Computed values

compound  symmetry  method  formation energy [eV/atom]
Ca2MgRh4P3  No. 115  DFT (r2SCAN)  -0.97
monoclinic NdAl3(BO3)4  No. 15  DFT (r2SCAN)  -3.06
As2TeSeI2  Pm  r2SCAN+rVV10  -0.14
ZrTaMn2Ir2Al2  No. 115  DFT (r2SCAN)  -0.61
CoRu5Ir6  No. 71  DFT (r2SCAN)  -0.01
Ca2Au17  R-3m  DFT (r2SCAN)  -0.26
Zr8MnGa2  No. 71  DFT (r2SCAN)  -0.17
CaAl11  No. 141  DFT (r2SCAN)  -0.04